DFT results

According to DFT-r2SCAN, a H interstitial defect complexed with S on the O site (H<sub>i</sub>–S<sub>O</sub>) in baddeleyite-type HfO<sub>2</sub> (on the O site with 3 Hf neighbours at a mean 2.08 Å, net spin 0 μB at charge +1 and 1 μB at charge 0) (remark: one charge is never the lowest (negative U); the host also self-traps holes; such values missed their lab check) has a FWHM at 0 K of the luminescence from hole capture by a centre of charge 0 of 0.51 eV.
At the RPBE//rev-vdW-DF2 level, the elementary step SiH<sub>2</sub>I<sub>2</sub>* → SiHI<sub>2</sub>* + H* on CoSi(100) (Co/Si termination, Si precoverage 13.7 nm⁻²) (1.17 nm² cell) (remark: not checked against measurements) shows a reaction energy E<sub>rxn</sub>, non-interacting separate adsorbates of -1.31 eV.
At the DFT-r2SCAN level, an O atom (bonded to 3 Ga; 2.49 Å from the defect) at an O vacancy with one H 4.0 Å away (charge +1; as H on metal; the missing O was bonded to 3 Ga; the metals nearest to the vacant site are Ga at 1.7 Å, Ga at 2.1 Å, Ga at 2.4 Å, Ga at 3.0 Å and Ga at 3.4 Å) in a-GaZnO (Ga:Zn = 5:1) (remark: such values missed their lab check; a learned potential made the glass; includes a lasting rearrangement of the glass) shows a nuclear quadrupole coupling constant C_Q of ¹⁷O of 3.63 MHz and an electric-field-gradient (EFG) asymmetry η of 0.40.
According to DFT-r2SCAN, an In atom (neighbours O at 2.07, 2.07, 2.11, 2.12 and 2.42 Å; nearest metal Ga at 3.16 Å; 4.35 Å from the defect) at an O vacancy with one H 2.4 Å away (charge 0; as H on metal; the missing O was bonded to 2 In and 1 Ga; the metals nearest to the vacant site are Ga at 1.7 Å, In at 2.0 Å, In at 2.6 Å, In at 3.1 Å and Ga at 3.5 Å) in amorphous In-Ga oxide (In:Ga = 1:2) (remark: a learned potential made the glass; this form is never the stable one in HSE06) has a N<sub>s</sub>↑ − N<sub>s</sub>↓ in the atom's PAW sphere of 0.003 electrons, a p-projected spin density integrated over the atomic PAW sphere of 0.001 electrons and a d contribution to the atomic spin moment inside the PAW sphere of 0.001 electrons.
At the DFT-r2SCAN level, a Ga atom (bonded to 4 O at 1.80 to 1.89 Å) (the higher in coupling of 2 such) in amorphous In-Ga oxide (In:Ga = 2:1) (defect-free, quenched sample 6) (remark: such values missed their lab check; a learned potential made the glass) shows a C_Q (e²qQ/h) of ⁷¹Ga of 21.4 MHz and an electric-field-gradient (EFG) asymmetry η of 0.28.
At the LAK on r2SCAN geometries level, a Ga atom (neighbours O at 1.84, 1.84 and 1.85 Å; H at 1.63 Å; nearest metal In at 3.04 Å; 1.63 Å from the defect) at an O vacancy holding one H (charge +1; as H on metal; the missing O was bonded to 1 In, 2 Ga and 1 Zn; nearest metals Ga at 1.9 Å, In at 2.4 Å, Zn at 2.5 Å, Ga at 2.6 Å and Ga at 3.5 Å) in amorphous indium gallium zinc oxide with an atomic ratio of In:Ga:Zn = 3:2:1 (remark: such values missed their lab check; a learned potential made the glass) shows a C_Q (e²qQ/h) of ⁷¹Ga of -11.2 MHz and an electric-field-gradient (EFG) asymmetry η of 0.50.
According to HSE06 on r2SCAN geometries, a Ga atom (bonded to 4 O; 3.48 Å from the defect) at an O vacancy holding one H (charge +1; as H on metal; the missing O was bonded to 3 Ga; nearest metals Ga at 1.7 Å, Ga at 1.9 Å, Ga at 2.4 Å, Ga at 3.6 Å and Ga at 3.8 Å) in amorphous indium gallium zinc oxide with an atomic ratio of In:Ga:Zn = 1:4:1 (remark: such values missed their lab check; a learned potential made the glass) has a C_Q (e²qQ/h) of ⁷¹Ga of -17.2 MHz.
According to DFT-r2SCAN, an O atom (bonded to 1 Ga and 3 Zn at 1.82 to 2.13 Å) in a-GaZnO (Ga:Zn = 1:1) (defect-free, quenched sample 6) (remark: such values missed their lab check; a learned potential made the glass) has a nuclear quadrupole coupling constant C_Q of ¹⁷O of 3.12 MHz and an electric-field-gradient (EFG) asymmetry η of 0.84.
According to DFT-r2SCAN, H at an interstitial site in amorphous In-Sc oxide (In:Sc = 5:1 at. ratio) (charge -1, with H bonded to In at 1.76 Å, Sc at 2.13 Å, and 2.47 Å from the nearest O) (remark: a learned potential made the glass; this method's wavenumbers just missed their lab check) has a highest-frequency H vibrational mode (harmonic) of 1669 cm^-1 and a H Bader charge of -0.42 e.
At the harmonic transition-state theory on rev-vdW-DF2 level, the surface reaction CH<sub>2</sub>C(OH)CHCO_ads → CH<sub>2</sub>C(O)CHCO_ads + H_ads on single-crystal Rh(100) (remark: this method missed its lab check on barriers) shows a log10(k<sub>f</sub>/s⁻¹) at 200 °C of 9.6, a log10(k<sub>f</sub>/s⁻¹) at 300 °C of 10.2, a log10(k<sub>f</sub>/s⁻¹) at 400 °C of 10.6, a log10 k<sub>b</sub> (s⁻¹ per site, unit coverages) at 300 °C of 4.4 and a log10 of the reactive sticking coefficient at 300 °C of 0.0.
At the transition-state theory on RPBE//r2SCAN+rVV10 level, the reaction PH3(g) + Cl* → PH2* + HCl(g) (exchange with a surface group; the molecule's H atom bonds to the surface group's Cl atom, and the rest of the molecule stays on the surface) at a surface Ga atom on otherwise unpassivated GaSb(110) surface (a neighbouring Sb bears H, 1.58 nm² cell) (remark: not checked against measurements; the products lie above the transition state; the saddle may be that of another motion) shows a log rate (base 10, s⁻¹ per free site) with the gas at 1 Torr as the initial state, at 400 °C of -2.8, a log rate (base 10, s⁻¹ per free site) with the gas at 1 Torr as the initial state, at 550 °C of -1.6, a log rate (base 10, s⁻¹ per free site) with the gas at 1 Torr as the initial state, at 700 °C of -0.8, a lg(k/s⁻¹), adsorbed state → TS, at 400 °C of 5.9 and a lg(k/s⁻¹), adsorbed state → TS, at 550 °C of 7.3.
At the r2SCAN on r2SCAN+rVV10 geometries level, a C atom (in C6H16O4V; bonded to 3 H and C; one of 4 alike) of the adsorbed product of the step O-VO(OiPr)2* + H2O → O-V(OH)2(OiPr)2* (earlier: VO(OiPr)3 binds at O-H and loses OiPr as iPrOH) on silanol-terminated SiO<sub>2</sub> (α-cristobalite, (101) face) with 4.9 single ≡Si–OH sites per nm² (coverage 0.61 per nm²) (remark: the product may have lower forms) shows a Bader effective charge of carbon in the ground state of 0.03 e, a Bader charge on core-ionised C, counting the hole's positive charge of -1.10 e, an adsorbate's uptake of Bader electrons in response to core ionisation (overstates the charge transfer) of 0.07 and a highest minus lowest initial-state C 1s core-level shift (CLS) among like atoms of 0.17 eV.